Formula; System; Method; Saddle-point distance R(W···O) of the bond formed in the reaction [Å]; Saddle-point distance R(Cl···Al) of the bond formed in the reaction [Å]; TS bond length of the scissile W-Cl bond [Å]
bare α-Al2O3(0001); reaction WCl5 → WCl4* + Cl* (dissociative adsorption), in-plane supercell area of 1.37 nm²; r2SCAN+rVV10; 2.10; 2.11; 3.23